With HSE06 hybrid DFT, we obtain for LiCuAl$_{2}$Se$_{4}$ (space group I$\bar{4}$, No. 82) a magnetization M of 0.00 μB per atom.

With HSE06 hybrid DFT, we obtain for AuGaI$_{4}$ (space group I$\bar{4}$, No. 82) a magnetization M of 0.00 μB per atom.

With r2SCAN meta-GGA, we obtain for holmium(III) oxide (space group P$\bar{3}$m1, No. 164) (remark: 4f moments left out) a magnetization M of 0.00 μB per atom.

Calculations on Cs$_{2}$AgAuBr$_{6}$ (space group I4/mmm, No. 139) with rev-vdW-DF2 yield a magnetization M of 0.00 μB per atom.